{"formula": "otherwise hydrogen-saturated 2×1 silicon (001) surface", "case": "band of the antisymmetric Ge-H stretch of GeH3 bonded to Ge (2 modes per cell) at the reacting site after the step GeH4(g) → GeH3* + H* (at the two atoms of one dimer (bare Si and bare Ge)), 2.4 nm² supercell", "xc": "r2SCAN+rVV10", "remark": "the product may have lower forms", "ν̃_harm of the band's lowest-wavenumber component [cm⁻¹]": 2138, "ω_harm (highest mode of the band) [cm⁻¹]": 2144}
{"formula": "Cl on an outer site of N in free-standing monolayer MoSi2N4", "xc": "dielectric-dependent range-separated hybrid r2SCAN", "remark": "no stable state was found at the charge between them; an unsure charge correction; such values missed their lab check", "(2+/0) charge transition level above the VBM [eV]": 0.11, "(2+/0) charge transition level below the CBM [eV]": 2.74, "ε(+2/0) vs. vacuum [eV]": -5.92}
{"formula": "β-silicon nitride", "sg": "No. 176", "case": "complex formed by an O interstitial and a Ge atom occupying a Si lattice site, charge -1, spin 1/2, about C1 symmetry, nucleus: Ge with 4 N at 1.82 to 1.83 Å, part of the defect, 2.71 Å from the atom with the most spin", "xc": "DD-PBE0 on HSE06 geometries", "remark": "this charge is never the stable one", "germanium-73 quadrupole coupling constant (QCC) [MHz]": 11.0, "local spin population from Voronoi analysis [electrons]": -0.004}
{"formula": "reaction (Cp)* → CHCHCHCHCH* on Rh(111) precovered with 4.0 CO per nm²", "case": "1.01 nm² surface supercell", "xc": "RPBE//rev-vdW-DF2", "remark": "not checked against measurements", "energy of reaction with all species adsorbed separately [eV]": 0.60}
{"formula": "transition state of the gas-phase silylation MoH2Cp2 + SiH2Cl2 → MoH(SiHCl2)Cp2 + H2", "case": "singlet pathway", "xc": "ωB97X-D3(BJ)", "breaking Mo–H bond length [Å]": 2.42, "MBO(Mo–H) for the breaking bond": 0.12, "breaking H–Si bond length [Å]": 2.71, "MBO(H–Si) for the breaking bond": 0.00, "forming Mo–Si bond length [Å]": 2.45, "Mayer bond index for the forming Mo-Si bond": 0.93}
{"formula": "gas-phase reaction Si(CH3)3(N(CH3)2) + SiH3NHSiH3 → Si(CH3)3(N(SiH3)2) + HN(CH3)2", "case": "second reactant: a molecular model of an imide bridge; surface modeled: silicon nitride", "xc": "PW6B95-D3(BJ)//ωB97X-D3(BJ)", "remark": "not checked against measurements", "enthalpy of reaction at 298 K [kJ mol⁻¹]": -22.0}
{"formula": "parallel bilayer of trigonal prismatic MoSe2 with metal over metal and anion over anion", "case": "biaxial strain of -2%, stacking sequence read from the bottom up, capital letters denote anions", "xc": "rev-vdW-DF2", "remark": "not checked against measurements; sensitive to the choice of valence shells", "relative energy with respect to AbA BcB stacking [meV per unit cell]": 70.09, "interlayer spacing d (between the facing atomic planes) [Å]": 3.788}
{"formula": "gaseous TaH2F2", "case": "name: difluorodihydridotantalum", "xc": "ωB97M-V without VV10//ωB97X-D3(BJ)", "net dipole moment [D]": 1.26}
{"formula": "TiN(100) (clean surface)", "case": "reaction MoF6 → MoF5* + F* at a full inhibitor layer of 3-hexyne (bound by hexyne → C6H9* + ½ H2; 2.8 per nm²), less one molecule per cell,, supercell area 1.78 nm², p_gas = 10 Pa", "xc": "transition-state theory on rev-vdW-DF2//r2SCAN+rVV10", "remark": "not checked against measurements; an unconfirmed saddle; its electronic state is in doubt; with estimated vibrations", "log10 of the site-normalized net reaction rate in s⁻¹ at 250 °C, with competing channels neglected": 4.2, "log10 of the site-normalized net reaction rate in s⁻¹ at 400 °C, with competing channels neglected": 4.1, "log10 of the site-normalized net reaction rate in s⁻¹ at 550 °C, with competing channels neglected": 4.1}
{"formula": "gas-phase dissociation Zn(NEtMe)⁻ → Zn + NEtMe⁻", "xc": "ωB97M-V//ωB97X-D3(BJ)", "remark": "not checked against measurements", "dissociation energy D_0 [eV]": 1.16}
{"formula": "reaction CH* → C* + H* on Mo/N-terminated β-Mo2N(001)", "xc": "rev-vdW-DF2", "remark": "this method missed its lab check", "barrier height from the adsorbed reactant to the transition state [eV]": 0.51}
{"formula": "reactant complex of the gas-phase abstraction Ir(EtCp)(chd) + OH → Ir(cyclo[C(CH2CH2)CHCHCHCH])(chd) + H2O", "case": "doublet; chd: 1,3-cyclohexadiene", "xc": "PW6B95-D3(BJ)//ωB97X-D3(BJ)", "remark": "not checked against measurements", "H(298 K) − ΣH(free reactants, 298 K) [kJ mol⁻¹]": -63.2}
{"formula": "a free-standing (100) film of 2 cation layers cut from rutile (P42/mnm) TiO2", "case": "bare", "xc": "r2SCAN+rVV10", "remark": "not checked against measurements; the film left that phase as it relaxed, and what it became depends on the search", "mean Bader charge of the cations in cation layer 1, counted inward from the surface and averaged over the two faces [e]": 2.26}
{"formula": "amorphous Ga-Zn mixed oxide with a molar Ga-to-Zn ratio of 2:1", "case": "O atom (bonded to 2 Ga and 1 Zn; to 1 Ga and 2 Zn without the defect; 2.89 Å from the defect) at interstitial H (charge -1; as a hydroxyl; nearest metals Zn at 2.6 Å, Zn at 2.6 Å, Zn at 2.6 Å, Zn at 2.7 Å and Zn at 2.7 Å)", "xc": "r²SCAN", "remark": "such values missed their lab check; a learned potential made the glass; metals trap two of the electrons, and in HSE06 such forms are almost never as stable as charge +1; includes a lasting rearrangement of the glass", "¹⁷O quadrupole coupling constant (C_Q) [MHz]": 4.98, "η (EFG)": 0.12}
{"formula": "surface decomposition of AlF2I* to AlF2* + I* on the Al termination of Al3Ti(110)", "xc": "r2SCAN+rVV10//rev-vdW-DF2", "remark": "the same calculation in rev-vdW-DF2 missed its lab check", "barrier height from the adsorbed reactant to the transition state [eV]": 0.30, "Ea,app (from the gas-phase reactant) [eV]": -2.20}
{"formula": "CdZrO3 crystallized in a perovskite lattice", "case": "zero-stress R3c structure, apc ≤ bpc ≤ cpc, single domain, fixed strain, T = 0 K", "xc": "r2SCAN+rVV10 with PBEsol's Born charges and ε∞", "remark": "not checked against measurements", "εa(0)": 27.1, "static relative permittivity along the b axis": 27.1, "static dielectric constant along c": 27.1}
{"formula": "a fault with a vector of about [0 -0.5 0.33], which began as the Mo-rich antiphase boundary on (0 0 1) with displacement vector 1/3[0 0 1] in C11b MoSi2", "xc": "r²SCAN", "remark": "it slid to another displacement vector as it relaxed", "circumradius of the largest empty Delaunay sphere through the nuclei [Å]": 2.02}
{"formula": "amorphous SiO2 with 4.1×10¹⁴ OH/cm²", "case": "SiH3(NSi2H6) adsorbed, supercell area 1.45 nm², p_gas = 10 Pa", "xc": "transition-state theory on ωB97M-V//r2SCAN+rVV10", "remark": "not checked against measurements; one patch of a glass that a learned potential made; the slab has a lower form", "log10 of the equilibrium fractional coverage of the molecular (non-dissociated) precursor state at 250 °C, ignoring its reactions": -6.6}
{"formula": "an O vacancy in amorphous In-Ga-Zn oxide (In:Ga:Zn = 1:2:1)", "case": "mean over samples", "xc": "HSE06 (relaxed in HSE06)", "remark": "a learned potential made the glass; not checked against measurements; the RPA puts such levels lower in energy", "trap depth below EC of the (+2/0) level, with the energetically preferred site taken for each charge [eV]": -0.02}
{"formula": "surface reaction CHCCHCHC_ads → CCHCHC_ads + CH_ads over Ir(111)", "xc": "harmonic transition-state theory on optB88-vdW//rev-vdW-DF2", "remark": "the same calculation in rev-vdW-DF2 missed its lab check on barriers; no saddle, as the path falls straight to the products", "base-10 logarithm of the forward reaction rate constant in s⁻¹ at 200 °C": 2.8, "base-10 logarithm of the forward reaction rate constant in s⁻¹ at 300 °C": 4.5, "base-10 logarithm of the forward reaction rate constant in s⁻¹ at 400 °C": 5.8, "log10 of the backward rate constant in site⁻¹ s⁻¹ at 300 °C and unit coverages": 2.0}
{"formula": "free pair of neutral helium and bismuth atoms", "case": "lowest electronic state found, head-on collision, vs. center-of-mass energy", "xc": "scalar-relativistic r2SCAN", "remark": "not checked against measurements", "minimum approach distance at an energy of 300 eV [Å]": 0.500, "minimum approach distance at an energy of 1000 eV [Å]": 0.3156, "minimum approach distance at an energy of 3000 eV [Å]": 0.1904}
{"formula": "O diffusion away from the bulk at the Si-terminated CoSi2(111) surface", "case": "2.0 O/nm², subsurface (≤ 2.58 Å deep) → surface, most stable site of each", "xc": "r2SCAN+rVV10 on rescaled rev-vdW-DF2 geometries", "remark": "not checked against measurements; the thin clean slab is slightly more stable with its upper planes slid", "overall energy barrier without zero-point correction [eV]": 0.67}
{"formula": "beryllium-doped tetragonal Hf0.5Zr0.5O2 (space group P42/nmc) with Be on 9.38% of its cation sites and compensating vacancies on 4.69% of its O sites", "case": "fully relaxed, single Zr15Hf14Be3O61 SQS", "xc": "r2SCAN+rVV10", "remark": "not checked against measurements; the tetragonal cell is distorted, and is tetragonal only on average", "Hill average of the bulk modulus, KH [GPa]": 203, "Hill shear modulus, GH [GPa]": 62}
{"formula": "one Ca atom on free-standing pristine hexagonal bilayer SiO2", "xc": "RPBE on r2SCAN+rVV10 geometries", "remark": "the same calculation in r2SCAN+rVV10 missed its lab check", "binding energy at the most stable site, relative to the free atom (positive = bound) [eV]": -0.53, "energy at the penetration transition state, referenced to the free atom [eV]": 2.27}
{"formula": "amorphous InGaZnO4", "case": "O atom (bonded to 3 In and 1 Zn; 3.41 Å from the defect) at an O vacancy (charge 0; the missing O was bonded to 2 Ga and 1 Zn; nearest metals Ga at 1.6 Å, Ga at 1.6 Å, Zn at 2.0 Å, Zn at 3.8 Å and In at 3.8 Å)", "xc": "HSE06 on r2SCAN geometries", "remark": "such values missed their lab check; a learned potential made the glass", "¹⁷O quadrupole coupling constant (C_Q) [MHz]": 2.55}
{"formula": "Al_Hf point defect in Pca21-Hf0.5Zr0.5O2, located at the 90° domain wall (head-to-tail configuration, wall plane (011))", "case": "a twin that exchanges b and c, by the operation (a,c,b), cations ordered in planes that alternate along a, charge -1, defect at (0, 0, 0) of the non-polar parent's cell, one defect per 75 Å² of wall, wall moving with oxygen staying in its cation tetrahedron", "xc": "r2SCAN+rVV10", "remark": "not checked against measurements; the periodic cell distorts the wall's potential step; the wall slides freely from some places; uncorrected for its images' field, which can attract the wall", "maximum cumulative energy rise as the domain wall passes the defect, easier direction [eV]": 0.355, "highest overall energy barrier for domain-wall motion past the defect in the harder direction [eV]": 0.412}
{"formula": "Cu2O(100) slab with 5.6 bridge-bonded OH per nm² (native Cu oxide model)", "case": "reaction C6H6N* + H2O → aniline + OH* at a full inhibitor layer of aniline (bound by aniline + OH* → C6H6N* + H2O; 4.2 per nm²), 1.43 nm² surface unit cell", "xc": "r2SCAN+rVV10", "O-Cu distance of the bond formed in the reaction, in the product geometry [Å]": 1.85}
{"formula": "NiAl", "sg": "Pm-3m", "case": "free-standing 1.82 nm thick (110) film, 9 atomic layers, with 8.6 F atoms/nm² adsorbed in an ordered layer on the top face", "xc": "RPBE on rescaled r2SCAN geometries", "remark": "this method missed its lab check on elements' work functions", "average work function of the top and bottom surfaces [eV]": 4.88}
{"formula": "gas-phase dissociative ionization e⁻ + AlMe(OtBu) → AlMe⁺ + OtBu + 2 e⁻", "xc": "B2GP-PLYP-D3(BJ)//ωB97X-D3(BJ)", "remark": "not checked against measurements", "thermochemical onset at 0 K [eV]": 11.21}
{"formula": "protonolysis reaction SiH(CH3)3(g) + HI(g) → SiI(CH3)3(g) + H2(g)", "xc": "ωB97M-V//ωB97X-D3(BJ)", "remark": "this method missed its lab check on activation energies", "activation enthalpy at 298 K relative to the separated reactants on the singlet surface [kJ mol⁻¹]": 118.7}
{"formula": "pristine InP (110) facet", "case": "N atom (in C2H6N; bonded to 2 C, and to In of the surface) of the adsorbed product of the step SiMe3(NMe2) → SiMe3* + NMe2*, adsorbate coverage of 0.68 per nm²", "xc": "r2SCAN+rVV10", "remark": "the product may have lower forms", "d_min(N–C) [Å]": 1.44, "distance from N to its farthest bonded C neighbor [Å]": 1.45, "N–In bond length to the surface [Å]": 2.08, "height z (z = 0 at the top heavy atom of the adsorbate-free surface) [Å]": 1.8}
{"formula": "anatase TiO2 with 1 Nd for Ti and 1 F for O in 8 formula units", "case": "lowest arrangement found, stress-free, space group Cm", "xc": "r2SCAN+rVV10", "remark": "not checked against measurements; its symmetry isn't settled", "mean distance between titanium and its coordinating neighbours [Å]": 1.938, "min. Ti bond length [Å]": 1.835, "effective coordination number (ECN) of titanium": 5.8, "maximum deviation of titanium from its ideal crystallographic position [Å]": 0.32, "mean distance between neodymium and its coordinating neighbours [Å]": 2.316, "min. Nd bond length [Å]": 2.220}